{"compound": "WGeSi", "space_group": "I4mm", "system": "Cr substituting for W, 1 in 9", "method": "PET-OMat-S (machine-learned potential)", "substitutional energy [eV]": 0.18}
{"compound": "Zn2HfO4", "space_group": "I41/amd, No. 141", "system": "O-site P, 1 out of 16", "method": "LDA", "remark": "doubtful: it includes the strain energy of another functional's geometry", "substitutional energy [eV]": 6.38}
{"compound": "Si2CGe", "space_group": "P3m1, No. 156", "system": "C-site B, 1 out of 9", "method": "MACE-MPA-0 (machine-learned potential)", "remark": "doubtful: it relaxed to a cell whose proportions differ from the given one's by over 8%", "substitutional energy [eV]": -0.36}
{"compound": "ordered Hf0.75Ti0.25Se2", "space_group": "P2/m, No. 10", "system": "Se-site Br (site 3 of 4), 1 out of 16", "method": "PBE+D3(BJ)", "substitutional energy [eV]": -0.37}
{"compound": "GaP", "system": "P-site Se, 1 out of 16", "method": "PBEsol", "substitutional energy [eV]": 0.85}
{"compound": "SnMgO2", "space_group": "P21/m, No. 11", "system": "Sn-site Sb, 1 out of 8", "method": "WC", "remark": "doubtful: it includes the strain energy of another functional's geometry", "substitutional energy [eV]": 1.49}
{"compound": "Au2BrI", "space_group": "Amm2", "system": "Se substituting for Br, 1 in 8", "method": "r²SCAN", "remark": "doubtful: it includes the strain energy of another functional's geometry", "substitutional energy [eV]": 1.07}
{"compound": "GaAl3B2N6", "space_group": "Cm, No. 8", "system": "Al-site Sn (site 3 of 3), 1 out of 9", "method": "PET-OMat-S+D3(BJ) (machine-learned potential)", "substitutional energy [eV]": 4.63}
{"compound": "shandite Co3InSnS2", "system": "Sn-site Bi, 1 out of 4", "method": "PW91", "remark": "doubtful: it includes the strain energy of another functional's geometry", "substitutional energy [eV]": 0.80}
{"compound": "ordered In0.8Al0.2P", "space_group": "I-4, No. 82", "system": "P-site Te (next to 4 In), 1 out of 15", "method": "PBEsol", "substitutional energy [eV]": 1.01}
{"compound": "defect chalcopyrite ZnGa2Te4", "space_group": "I-4, No. 82", "system": "Ga-site Cd (site 1 of 2), 1 out of 10", "method": "rev-vdW-DF2", "remark": "doubtful: it includes the strain energy of another functional's geometry", "substitutional energy [eV]": 0.56}
{"compound": "ordered Ge2.5Si0.5N4", "space_group": "I-4, No. 82", "system": "Ge-site Sb (site 2 of 2), 1 out of 10", "method": "PBE", "substitutional energy [eV]": 3.38}
{"compound": "SrHg", "space_group": "Pm-3m, No. 221", "system": "Hg-site In, 1 out of 16", "method": "PBEsol", "remark": "doubtful: it includes the strain energy of another functional's geometry", "substitutional energy [eV]": 0.23}
{"compound": "Na2SiO3", "space_group": "Cmc21", "system": "Cl substituting for O (4-fold site), 1 in 18", "method": "LDA", "remark": "doubtful", "substitutional energy [eV]": 6.55}
{"compound": "Mg3ZnO4", "space_group": "Pmm2", "system": "Cl substituting for O (site 3 of 4), 1 in 16", "method": "PBEsol", "substitutional energy [eV]": 4.57}
{"compound": "NbSTe", "space_group": "P-6m2", "system": "Bi substituting for S, 1 in 8", "method": "PET-OMAD-S (machine-learned potential)", "remark": "doubtful: it includes the strain energy of another functional's geometry", "substitutional energy [eV]": 2.31}